crystal; space group; functional; result
InSiO3; P-31m; MACE-MPA-0 (machine-learned potential); "shear modulus (Hill average) 53.23 GPa; Young's modulus (Hill average) 135.9 GPa; elastic constant C11 196.0 GPa; elastic constant C12 73.62 GPa; elastic constant C13 56.36 GPa; elastic constant C33 156.6 GPa"
CaHfO3 (calcium hafnium oxide); #148; DFT-PBEsol; "shear modulus (Hill average) 63.30 GPa; Young's modulus (Hill average) 165.2 GPa; energy relative to the Imma structure 8.17 meV/atom; Poisson's ratio (Hill average) 0.304; longitudinal speed of sound in a polycrystal 5.813 km/s"
ZrPtCu2; P4/mmm; SevenNet-l3i5 (machine-learned potential); "shear modulus (Hill average) 36.67 GPa; Young's modulus (Hill average) 100.1 GPa; elastic constant C11 175.9 GPa; elastic constant C12 137.0 GPa; elastic constant C13 94.89 GPa; elastic constant C33 137.6 GPa"
ScAl2Si2; P-3m1; PET-MAD-S 1.6 (machine-learned potential); "shear modulus (Hill average) 43.16 GPa; Young's modulus (Hill average) 110.5 GPa; elastic constant C11 136.3 GPa; elastic constant C12 70.24 GPa; elastic constant C13 53.20 GPa; elastic constant C33 129.0 GPa"